Calculated properties

Q: What does rev-vdW-DF2 give for Hf(HBr)NBr2* → HfNBr2* + HBr* on Hf/N-terminated HfN(100) (remark: freeing the products takes more than this barrier; a reactant or product has no intact minimum)?
A: The Hf-Br distance in the transition state (breaking bond) is 3.91 Å, the magnitude of the transition state's imaginary frequency (rigid slab) is 28 cm-1, the net Bader charge on the adsorbate in the transition state is -0.94 e and the zero-point correction to the forward barrier is 0.01 eV.